Relaxed structures from a DFT study of these cases:
- bis(cyclopentadienyl)cobalt adsorbed on a full inhibitor layer of butanethiol (bound by BuSH → C4H9S* + ½ H2; 6.1 per nm²) on bare Co(0001)
- the reaction [C4H9S]* + CoCp2 → C5H5* + [C4H9S]Co(C5H5) (CoCp2 = bis(cyclopentadienyl)cobalt) at a full inhibitor layer of butanethiol (bound by BuSH → C4H9S* + ½ H2; 6.1 per nm²) on bare Co(0001)
- the reaction CoCp2 → Co(C5H5)* + C5H5* (CoCp2 = bis(cyclopentadienyl)cobalt) at a full inhibitor layer of butanethiol (bound by BuSH → C4H9S* + ½ H2; 6.1 per nm²) on bare Co(0001)
- the reaction CoCp2 → C10H9Co* + H* (by C-H scission; CoCp2 = bis(cyclopentadienyl)cobalt) at a full inhibitor layer of butanethiol (bound by BuSH → C4H9S* + ½ H2; 6.1 per nm²) on bare Co(0001)
- bis(cyclopentadienyl)cobalt adsorbed on a full inhibitor layer of butanethiol (bound by BuSH → C4H9S* + ½ H2; 6.1 per nm²), less one molecule per cell, on bare Co(0001)
- the reaction CoCp2 → C10H9Co* + H* (by C-H scission; CoCp2 = bis(cyclopentadienyl)cobalt) at a full inhibitor layer of butanethiol (bound by BuSH → C4H9S* + ½ H2; 6.1 per nm²), less one molecule per cell, on bare Co(0001)
- the reaction [C4H9S]* + CoCp2 → C5H5* + [C4H9S]Co(C5H5) (CoCp2 = bis(cyclopentadienyl)cobalt) at a full inhibitor layer of butanethiol (bound by BuSH → C4H9S* + ½ H2; 6.1 per nm²), less one molecule per cell, on bare Co(0001)
- the reaction CoCp2 → Co(C5H5)* + C5H5* (CoCp2 = bis(cyclopentadienyl)cobalt) at a full inhibitor layer of butanethiol (bound by BuSH → C4H9S* + ½ H2; 6.1 per nm²), less one molecule per cell, on bare Co(0001)

They can include metastable forms and reference structures, such as a clean host or a free molecule. Learned potentials proposed many of the starting structures, and made any amorphous part.

A slab (C42Co113H82S8, net moment 201.4 μB), relaxed in r2SCAN+rVV10 with the first 56 atoms held:
245
Lattice="13.0347 0 0 -6.5174 11.2884 0 0 0 32.5" pbc="T T F"
Co 3.724 0.537 6
Co 10.242 0.537 6
Co -0.466 1.344 6
Co 6.052 1.344 6
Co 1.862 2.15 6
Co 8.38 2.15 6
Co 4.19 2.957 6
Co 10.707 2.957 6
Co 0 3.763 6
Co 6.517 3.763 6
Co 2.328 4.569 6
Co 8.845 4.569 6
Co -1.862 5.375 6
Co 4.655 5.375 6
Co 0.465 6.182 6
Co 6.983 6.182 6
Co -3.724 6.988 6
Co 2.793 6.988 6
Co -1.397 7.794 6
Co 5.121 7.794 6
Co 0.931 8.601 6
Co 7.448 8.601 6
Co -3.259 9.407 6
Co 3.259 9.407 6
Co -0.931 10.213 6
Co 5.586 10.213 6
Co -5.121 11.02 6
Co 1.397 11.02 6
Co 5.121 0.269 8.001
Co 11.638 0.269 8.001
Co 0.931 1.075 8.001
Co 7.448 1.075 8.001
Co 3.259 1.881 8.001
Co 9.776 1.881 8.001
Co -0.931 2.688 8.001
Co 5.586 2.688 8.001
Co 1.397 3.494 8.001
Co 7.914 3.494 8.001
Co 3.724 4.3 8.001
Co 10.242 4.3 8.001
Co -0.465 5.107 8.001
Co 6.052 5.107 8.001
Co 1.862 5.913 8.001
Co 8.38 5.913 8.001
Co -2.328 6.719 8.001
Co 4.19 6.719 8.001
Co 0 7.526 8.001
Co 6.517 7.526 8.001
Co -4.19 8.332 8.001
Co 2.328 8.332 8.001
Co -1.862 9.138 8.001
Co 4.655 9.138 8.001
Co 0.466 9.945 8.001
Co 6.983 9.945 8.001
Co -3.724 10.751 8.001
Co 2.793 10.751 8.001
Co 10.259 0.546 10.046
Co 10.722 2.958 10.045
Co 6.527 3.779 10.049
Co 0.935 8.599 10.047
Co 3.27 9.404 10.045
Co 1.411 11.035 10.037
Co 3.736 0.552 10.086
Co -0.456 1.35 10.083
Co 6.069 1.355 10.07
Co 1.875 2.154 10.062
Co 8.393 2.169 10.074
Co 4.195 2.967 10.058
Co -0.005 3.778 10.058
Co 2.319 4.579 10.05
Co 8.837 4.585 10.052
Co -1.863 5.395 10.06
Co 4.67 5.39 10.061
Co 0.468 6.201 10.091
Co 7 6.186 10.074
Co -3.71 7.005 10.069
Co 2.805 6.979 10.074
Co -1.391 7.813 10.096
Co 5.126 7.798 10.071
Co 7.454 8.604 10.071
Co -3.244 9.403 10.083
Co -0.933 10.231 10.071
Co 5.595 10.204 10.073
Co -5.114 11.024 10.06
Co 3.715 4.31 11.938
Co 10.226 4.301 11.929
Co 0.502 9.951 11.944
Co 2.792 10.74 11.938
Co 5.176 0.296 12.041
Co 11.615 0.274 12.017
Co 0.988 1.075 12.012
Co 7.476 1.057 11.986
Co 3.276 1.911 12.046
Co 9.827 1.879 12.022
Co -0.951 2.694 12.027
Co 5.591 2.707 11.994
Co 1.371 3.488 12.001
Co 7.921 3.501 12.019
Co -0.475 5.1 12.01
Co 6.033 5.089 12.022
Co 1.856 5.874 12.041
Co 8.443 5.959 12.028
Co -2.302 6.713 12.043
Co 4.199 6.732 12.039
Co 6.506 7.519 12.005
Co -4.219 8.347 12.026
Co 2.308 8.327 11.975
Co 4.602 9.118 12.027
Co 7 9.975 12.014
Co -3.721 10.775 11.999
Co 0.002 7.59 12.059
Co -1.812 9.22 12.074
S 4.631 1.714 13.815
S 8.603 2.338 13.82
S 0.415 2.372 13.766
S 7.155 5.805 13.83
S -0.83 6.456 13.78
S -3.327 9.373 13.803
S 5.477 10.092 13.798
S 3.072 6.209 13.89
H 2.809 0.194 14.938
H 4.549 3.841 14.945
H 7.319 8.003 14.859
H 3.098 8.406 14.929
H 3.587 11.076 14.942
H 11.543 0.826 15.046
H 6.185 3.161 14.969
H 9.345 4.318 14.973
H 5.687 7.318 15.017
H 1.48 7.669 14.987
C 5.129 2.932 15.13
H 10.551 3.008 15.079
H 2.208 3.204 15.132
H 0.839 4.335 15.093
C 6.754 7.099 15.099
C 2.547 7.483 15.134
H -5.069 10.354 15.116
C 4.662 11.088 15.142
C 1.121 3.286 15.214
C 9.489 3.252 15.171
H -2.788 6.593 15.193
C -3.981 10.45 15.168
C -1.74 6.873 15.335
H -1.685 7.96 15.397
H 0.821 1.607 16.518
H 3.831 1.978 16.543
C 4.863 2.347 16.502
C 0.591 2.679 16.5
H -0.503 2.755 16.509
C 8.906 2.836 16.508
H 7.836 3.068 16.517
H -1.274 5.126 16.5
C -1.12 6.209 16.548
H 8.195 6.298 16.471
H -0.036 6.372 16.543
C 7.123 6.532 16.459
C 2.853 6.92 16.511
H 4.711 9.427 16.497
C -3.417 9.994 16.501
H -2.328 10.128 16.503
C 5.029 10.476 16.479
H 8.985 1.749 16.613
H 6.601 5.579 16.598
H 2.38 5.934 16.606
H 3.933 6.737 16.589
H -3.6 8.92 16.629
H 6.121 10.459 16.568
H 5.508 1.473 16.661
H 4.415 4.222 17.461
H 7.328 8.409 17.501
H 2.677 0.534 17.559
H 11.227 0.988 17.609
C 5.073 3.36 17.623
H 6.095 3.749 17.577
H 9.473 4.601 17.599
C 6.793 7.461 17.622
H 5.728 7.713 17.595
H 1.317 7.937 17.639
H 2.829 8.809 17.556
H -5.119 10.634 17.649
H 3.349 11.168 17.641
H 2.254 3.329 17.695
H 10.658 3.312 17.661
C 1.16 3.351 17.745
C 9.581 3.515 17.693
H 0.88 4.41 17.745
C 2.405 7.805 17.669
C -4.03 10.751 17.676
C 4.444 11.215 17.677
H -2.805 6.686 17.799
C -1.712 6.771 17.838
H -1.5 7.846 17.882
C 0.688 2.691 19.034
C 4.824 2.756 18.998
C 9.014 3.051 19.027
H -1.364 5.005 19.045
H 8.197 6.591 19.035
C 7.133 6.837 18.969
C 2.82 7.215 19.011
C -3.499 10.28 19.022
C 4.942 10.643 18.999
H 6.035 10.652 19.038
H 0.285 10.966 18.98
H 0.985 1.639 19.066
H 9.131 1.969 19.132
H 3.809 2.354 19.07
H -0.402 2.725 19.118
H 7.947 3.276 19.101
H 6.573 5.909 19.119
C -1.184 6.082 19.088
H 3.906 7.091 19.062
H 4.614 9.609 19.131
H -2.426 10.469 19.111
H 5.517 1.933 19.195
H -0.108 6.238 19.198
H 2.376 6.225 19.154
H -3.661 9.205 19.152
H 4.946 3.494 19.795
H 6.893 7.509 19.797
H 2.512 7.848 19.844
C 0.592 10.397 19.845
H 1.103 3.186 19.915
H 9.517 3.53 19.87
H -0.892 8.744 19.938
H -3.994 10.793 19.85
H 4.577 11.219 19.852
H -1.668 6.463 19.992
C -0.024 9.236 20.347
H 8.808 0.319 20.663
C 1.651 10.743 20.75
H 4.173 1.02 20.987
C 0.682 8.833 21.536
C 1.762 9.725 21.74
Co -0.105 10.715 21.816
C 4.725 0.713 21.859
H 6.358 2.229 21.986
H 0.44 7.976 22.147
C 5.893 1.337 22.378
H -2.776 10.089 22.441
H 2.468 9.703 22.555
C -2.003 10.824 22.614
C 6.318 0.62 23.549
C -1.037 10.787 23.683
H 7.17 0.861 24.165
H -0.953 10.011 24.428

A slab (C32Co112H72S8, net moment 200.6 μB), relaxed in r2SCAN+rVV10 with the first 56 atoms held:
224
Lattice="13.0347 0 0 -6.5174 11.2884 0 0 0 27.5" pbc="T T F"
Co 3.724 0.537 6
Co 10.242 0.537 6
Co -0.466 1.344 6
Co 6.052 1.344 6
Co 1.862 2.15 6
Co 8.38 2.15 6
Co 4.19 2.957 6
Co 10.707 2.957 6
Co 0 3.763 6
Co 6.517 3.763 6
Co 2.328 4.569 6
Co 8.845 4.569 6
Co -1.862 5.375 6
Co 4.655 5.375 6
Co 0.465 6.182 6
Co 6.983 6.182 6
Co -3.724 6.988 6
Co 2.793 6.988 6
Co -1.397 7.794 6
Co 5.121 7.794 6
Co 0.931 8.601 6
Co 7.448 8.601 6
Co -3.259 9.407 6
Co 3.259 9.407 6
Co -0.931 10.213 6
Co 5.586 10.213 6
Co -5.121 11.02 6
Co 1.397 11.02 6
Co 5.121 0.269 8.001
Co 11.638 0.269 8.001
Co 0.931 1.075 8.001
Co 7.448 1.075 8.001
Co 3.259 1.881 8.001
Co 9.776 1.881 8.001
Co -0.931 2.688 8.001
Co 5.586 2.688 8.001
Co 1.397 3.494 8.001
Co 7.914 3.494 8.001
Co 3.724 4.3 8.001
Co 10.242 4.3 8.001
Co -0.465 5.107 8.001
Co 6.052 5.107 8.001
Co 1.862 5.913 8.001
Co 8.38 5.913 8.001
Co -2.328 6.719 8.001
Co 4.19 6.719 8.001
Co 0 7.526 8.001
Co 6.517 7.526 8.001
Co -4.19 8.332 8.001
Co 2.328 8.332 8.001
Co -1.862 9.138 8.001
Co 4.655 9.138 8.001
Co 0.466 9.945 8.001
Co 6.983 9.945 8.001
Co -3.724 10.751 8.001
Co 2.793 10.751 8.001
Co 10.259 0.546 10.037
Co 3.731 0.551 10.037
Co 6.063 1.366 10.037
Co 3.262 9.397 10.043
Co -5.109 11.032 10.049
Co 1.409 11.031 10.025
Co -0.453 1.348 10.084
Co 1.869 2.163 10.078
Co 8.394 2.17 10.065
Co 4.198 2.977 10.081
Co 10.723 2.97 10.081
Co 0.001 3.773 10.078
Co 6.527 3.779 10.066
Co 2.337 4.578 10.066
Co 8.856 4.585 10.075
Co -1.855 5.377 10.072
Co 4.657 5.381 10.078
Co 0.467 6.194 10.092
Co 6.991 6.179 10.077
Co -3.705 7.004 10.054
Co 2.81 7.005 10.081
Co -1.381 7.812 10.086
Co 5.134 7.784 10.061
Co 0.943 8.595 10.069
Co 7.462 8.597 10.064
Co -3.236 9.402 10.081
Co -0.922 10.216 10.05
Co 5.6 10.203 10.056
Co 5.159 0.291 11.936
Co 2.785 10.755 11.928
Co 11.617 0.262 12.014
Co 0.977 1.067 12.025
Co 7.448 1.074 11.956
Co 3.28 1.837 11.987
Co 9.796 1.842 12.019
Co -0.938 2.676 12.039
Co 5.617 2.682 12.028
Co 1.378 3.509 12.042
Co 7.881 3.498 11.992
Co 3.72 4.305 12.047
Co -0.464 5.104 12.037
Co 6.019 5.121 12.044
Co 1.88 5.894 11.997
Co 8.446 5.984 12.01
Co -2.3 6.714 12.008
Co 4.198 6.717 12.037
Co 6.517 7.537 12.011
Co -4.2 8.355 12.018
Co 4.62 9.122 11.969
Co 0.496 9.979 11.951
Co 7.033 9.982 11.986
Co -3.696 10.775 11.981
Co 10.211 4.299 12.057
Co -0.012 7.581 12.059
Co 2.275 8.363 12.064
Co -1.795 9.22 12.078
S 9.322 3.113 13.737
S 5.582 10.02 13.724
S 0.454 2.383 13.779
S 4.275 3.018 13.795
S 7.14 6.013 13.816
S -0.904 6.417 13.794
S -3.272 9.415 13.786
S 3.179 7.431 13.886
H 3.708 11.024 14.833
H 2.767 5.264 14.862
H 3.2 0.255 14.951
H 1.351 6.32 15.034
H 7.37 8.132 14.955
H 6.251 3.559 15.074
H -2.799 5.788 15.142
C 2.439 6.275 15.117
H 5.735 7.463 15.12
C -3.781 10.572 15.145
H -4.866 10.678 15.054
C 4.759 10.906 15.113
H 11.757 0.595 15.165
C 6.801 7.226 15.173
H -2.492 7.528 15.191
C 5.189 3.537 15.324
C -2.022 6.546 15.267
H 10.569 2.04 15.446
C 10.138 3.036 15.39
C 0.966 3.052 15.429
H 2.059 3.059 15.405
H -2.082 3.764 15.369
H 0.611 4.085 15.454
H 4.863 4.562 15.523
H 5.298 1.619 16.285
H 4.492 9.123 16.259
H 0.713 1.175 16.44
H 8.695 4.249 16.427
C 4.93 10.117 16.393
H 8.368 2.524 16.48
C 4.884 2.615 16.487
C 9.171 3.269 16.532
H 8.273 6.43 16.515
C 7.193 6.616 16.509
C 2.92 6.699 16.497
H 4.017 6.746 16.5
H -3.747 8.952 16.542
H -2.268 9.897 16.512
C -3.361 9.976 16.475
H -0.671 2.247 16.559
C 0.421 2.221 16.58
H 3.8 2.483 16.581
H -0.775 5.396 16.594
H 6.708 5.64 16.628
C -1.232 6.394 16.553
H -0.404 7.113 16.555
H 5.999 9.966 16.578
H 2.568 7.717 16.708
H 2.809 4.739 17.346
H 3.238 10.994 17.395
H 2.977 0.529 17.573
H 1.365 5.698 17.579
C 2.458 5.748 17.588
H 7.323 8.475 17.591
H -4.962 10.796 17.637
C 4.302 10.814 17.591
H 11.286 0.508 17.697
H 6.516 3.339 17.686
C 6.821 7.507 17.691
H 5.75 7.721 17.654
C -3.867 10.777 17.668
C 5.442 3.164 17.797
H -2.947 5.931 17.771
C -2.088 6.608 17.799
H -2.499 7.621 17.781
C 0.895 2.711 17.947
C 9.891 3.165 17.875
H 10.738 3.86 17.882
H 10.322 2.166 17.96
H 1.989 2.677 17.987
H 4.994 4.146 17.991
H 0.624 3.764 18.062
H 5.631 1.255 18.809
H 4.009 9.053 18.825
C 4.475 10.039 18.89
H 0.527 0.852 19.018
C 5.189 2.241 18.98
H 8.504 4.395 19.005
C 2.939 6.144 18.976
H 4.03 6.216 19.011
C 7.167 6.889 19.038
C -3.407 10.206 19.002
C 0.315 1.919 19.112
H 4.118 2.094 19.147
C 8.996 3.423 19.077
C -1.305 6.395 19.087
H 8.243 6.72 19.134
H -0.449 7.073 19.142
H -3.78 9.188 19.143
H 5.535 9.887 19.113
H -2.316 10.169 19.057
H -0.769 2.036 19.168
H 8.215 2.663 19.154
H -0.918 5.373 19.151
H 6.668 5.925 19.166
H 2.537 7.118 19.268
H 2.629 5.417 19.73
H 4.029 10.568 19.734
H -3.762 10.81 19.839
H 5.614 2.644 19.902
H 6.857 7.536 19.862
H 9.568 3.405 20.007
H -1.927 6.569 19.968
H 0.732 2.258 20.063

A slab (C42Co113H82S8, net moment 200.5 μB), relaxed in r2SCAN+rVV10 with the first 56 atoms held:
245
Lattice="13.0347 0 0 -6.5174 11.2884 0 0 0 32.5" pbc="T T F"
Co 3.724 0.537 6
Co 10.242 0.537 6
Co -0.466 1.344 6
Co 6.052 1.344 6
Co 1.862 2.15 6
Co 8.38 2.15 6
Co 4.19 2.957 6
Co 10.707 2.957 6
Co 0 3.763 6
Co 6.517 3.763 6
Co 2.328 4.569 6
Co 8.845 4.569 6
Co -1.862 5.375 6
Co 4.655 5.375 6
Co 0.465 6.182 6
Co 6.983 6.182 6
Co -3.724 6.988 6
Co 2.793 6.988 6
Co -1.397 7.794 6
Co 5.121 7.794 6
Co 0.931 8.601 6
Co 7.448 8.601 6
Co -3.259 9.407 6
Co 3.259 9.407 6
Co -0.931 10.213 6
Co 5.586 10.213 6
Co -5.121 11.02 6
Co 1.397 11.02 6
Co 5.121 0.269 8.001
Co 11.638 0.269 8.001
Co 0.931 1.075 8.001
Co 7.448 1.075 8.001
Co 3.259 1.881 8.001
Co 9.776 1.881 8.001
Co -0.931 2.688 8.001
Co 5.586 2.688 8.001
Co 1.397 3.494 8.001
Co 7.914 3.494 8.001
Co 3.724 4.3 8.001
Co 10.242 4.3 8.001
Co -0.465 5.107 8.001
Co 6.052 5.107 8.001
Co 1.862 5.913 8.001
Co 8.38 5.913 8.001
Co -2.328 6.719 8.001
Co 4.19 6.719 8.001
Co 0 7.526 8.001
Co 6.517 7.526 8.001
Co -4.19 8.332 8.001
Co 2.328 8.332 8.001
Co -1.862 9.138 8.001
Co 4.655 9.138 8.001
Co 0.466 9.945 8.001
Co 6.983 9.945 8.001
Co -3.724 10.751 8.001
Co 2.793 10.751 8.001
Co 3.725 0.559 10.015
Co 1.857 2.16 10.048
Co 10.712 2.965 10.042
Co 5.135 7.796 10.049
Co -0.922 10.22 10.045
Co -5.117 11.032 10.037
Co 10.253 0.536 10.058
Co -0.471 1.341 10.076
Co 6.074 1.376 10.057
Co 8.371 2.149 10.102
Co 4.192 2.996 10.097
Co -0.001 3.777 10.057
Co 6.533 3.778 10.057
Co 2.35 4.57 10.095
Co 8.844 4.578 10.067
Co -1.868 5.386 10.062
Co 4.65 5.368 10.105
Co 0.474 6.185 10.061
Co 6.99 6.19 10.074
Co -3.708 7.001 10.057
Co 2.801 6.988 10.063
Co -1.394 7.801 10.074
Co 0.927 8.611 10.054
Co 7.459 8.601 10.059
Co -3.245 9.409 10.062
Co 3.26 9.417 10.056
Co 5.607 10.208 10.07
Co 1.397 11.056 10.086
Co 5.107 0.296 11.902
Co 3.255 1.881 11.943
Co 11.645 0.227 12.038
Co 0.971 1.068 11.994
Co 9.845 1.85 11.98
Co -0.946 2.687 12.003
Co 5.577 2.712 12.045
Co 1.364 3.472 12.008
Co 7.915 3.512 12.036
Co 10.203 4.285 12.005
Co -0.488 5.088 11.981
Co 6.044 5.121 12.008
Co 1.833 5.894 12.011
Co 8.458 5.974 12.01
Co -2.298 6.707 12.039
Co 4.228 6.782 11.993
Co -0.014 7.543 12.014
Co 6.539 7.533 12.025
Co 2.311 8.313 11.952
Co -4.19 8.354 11.996
Co 4.628 9.134 11.985
Co -1.847 9.195 12.025
Co 0.465 9.935 11.981
Co 7.044 9.966 12.006
Co 2.784 10.748 12
Co -3.712 10.782 11.962
Co 7.408 1.038 12.162
Co 3.698 4.356 12.308
H 6.932 2.455 12.949
C 1.216 11.137 13.7
S 0.359 2.358 13.756
S 9.374 3.121 13.765
S 3.141 6.08 13.789
S 7.149 6.136 13.791
S -0.889 6.507 13.813
S -3.262 9.587 13.808
S 5.754 9.974 13.807
S 4.328 2.814 13.882
H -0.648 9.934 14.246
C 0.431 9.994 14.223
H 9.853 0.287 14.341
C 2.534 10.857 14.289
C 1.306 8.95 14.697
C 2.619 9.49 14.726
H 2.476 0.362 14.839
H 0.613 4.374 15.019
H 1.014 7.953 14.979
H 3.521 8.973 14.998
H 6.374 3.201 15.094
H 2.044 3.312 15.108
H -1.805 3.919 15.08
H 7.767 8.05 15.098
H 4.181 0.069 15.159
H 11.679 0.623 15.182
C 0.956 3.35 15.187
C 10.148 3.94 15.223
H 9.809 4.976 15.194
C -3.325 10.888 15.154
C 5.329 3.451 15.303
H 5.236 4.538 15.276
H -2.72 7.08 15.289
C 7.108 7.201 15.297
H -1.456 8.298 15.31
C 5.8 11.038 15.334
H 0.312 0.108 15.358
C -1.64 7.224 15.359
H 6.084 7.572 15.372
C 2.837 5.867 15.616
H 1.777 6.101 15.74
H 2.961 4.803 15.799
Co 1.404 10.454 15.963
H 10.045 2.179 16.418
H 8.563 6.097 16.424
H 3.711 7.71 16.377
H -4.695 9.852 16.434
H -0.619 2.733 16.514
C 0.474 2.771 16.501
H 8.594 3.159 16.455
C 9.688 3.212 16.473
C 7.522 6.415 16.53
C -3.682 10.266 16.492
H 0.809 1.736 16.565
H 5.066 1.779 16.598
C 4.833 2.846 16.599
H 3.74 2.902 16.641
H -1.151 5.538 16.597
H 6.933 5.494 16.595
H 4.714 6.286 16.582
C -1.062 6.626 16.623
C 3.681 6.644 16.61
H 4.392 10.023 16.611
C 5.448 10.3 16.615
H 0.013 6.84 16.676
H -3.022 9.414 16.686
H 6.021 9.371 16.677
H 7.181 1.644 17.015
H -1.093 10.873 17.088
C 7.398 0.629 17.295
C -0.047 10.835 17.342
H 2.186 0.758 17.521
C 8.683 0.103 17.615
H 9.607 0.652 17.639
H 3.88 0.462 17.672
H 11.752 0.836 17.747
C 0.99 3.54 17.713
H 2.081 3.581 17.658
H 0.649 4.579 17.662
C 0.662 9.657 17.714
C -3.603 11.244 17.664
H 0.3 0.121 17.82
C 5.412 3.505 17.846
H 6.507 3.502 17.797
H -1.808 3.931 17.794
C 10.136 3.871 17.771
H 9.78 4.903 17.771
H -2.819 6.939 17.82
C 7.351 7.222 17.816
H 7.992 8.109 17.775
H 0.251 8.667 17.803
C 5.755 11.164 17.837
H 5.122 4.561 17.856
C -1.752 7.172 17.872
H 6.323 7.592 17.86
H -1.704 8.266 17.866
C 2.026 10.001 17.881
C 3.089 6.454 18.011
H 2.103 6.935 18.036
H 2.82 9.312 18.116
H 2.901 5.391 18.18
H 8.558 3.038 19.014
C 9.643 3.173 19.032
H 4.231 8.027 18.993
C -3.816 10.57 19.013
C 4.953 2.833 19.133
C 0.593 2.93 19.053
H 7.07 5.51 19.125
C 7.65 6.435 19.087
C 3.952 6.984 19.146
H -4.789 10.077 19.067
H 5.299 1.797 19.178
H 1.011 1.927 19.171
H 10.092 2.185 19.152
H -0.491 2.845 19.155
H 3.861 2.821 19.199
H -1.237 5.556 19.23
H 8.704 6.158 19.157
H 4.876 6.412 19.237
C -1.16 6.643 19.172
H -3.052 9.809 19.19
C 5.424 10.528 19.179
H -0.1 6.899 19.257
H 5.912 9.556 19.288
H 4.35 10.381 19.308
H 2.756 0.004 19.831
H 0.956 3.541 19.883
H 9.89 3.755 19.924
H 5.334 3.351 20.016
H 7.406 7.02 19.978
H -1.671 7.063 20.041
H 5.767 11.161 20.001
H 3.426 6.918 20.101
